Simulation summary

According to HISS, W2VGeSi5 (100) (space group Fmm2) (9.0-Å-thick slab) has a calculated band gap of 0.00 eV.
At the DFT-HSE06 level, GaNi3Pt4 (100) (space group I4/mmm) (7.7-Å-thick slab) shows a calculated band gap of 0.00 eV.
At the DFT-r2SCAN level, AgRh2Sr6 (10-10) (space group P-31m) (12.7-Å-thick slab) shows a calculated band gap of 0.00 eV.
According to PBE0-1/3, SnSi3As4S4 (space group P1) has a calculated band gap of 3.07 eV.
According to DFT-HSE06, a (010)-oriented slab of AuYSrSe3 (~8 Å thick, indexed on the ordered crystal's axes, outermost Se replaced by Te) has a calculated band gap of 1.82 eV.
At the HSE06+D3 level, a two-dimensional (2D) nanosheet of Mo3S3SeTe2 (space group Cm) (1L) shows a calculated band gap of 1.95 eV.
At the DFT-r2SCAN level, Y2Cu8Al3Ga (space group P-4m2) shows a calculated band gap of 0.00 eV.
According to DFT-HSE06, WZnAl2 (space group I-4m2) has a calculated band gap of 0.00 eV.
According to DFT-HSE06, NiPd3Sb8 (0001) (space group R-3) (3.7-Å-thick slab) has a calculated band gap of 0.00 eV.
At the HSE03 level, VTaHfC2 (11-20) (space group R3m) (7.8-Å-thick slab) shows a calculated band gap of 0.00 eV.
At the r²SCAN+SOC level, Au4LaBa (11-20) (space group P6/mmm) (9.5-Å-thick slab) shows a calculated band gap of 0.00 eV.
At the DFT-HSE06 level, Ag2K (10-10) (space group P63/mmc) (5.0-Å-thick slab) shows a calculated band gap of 0.00 eV.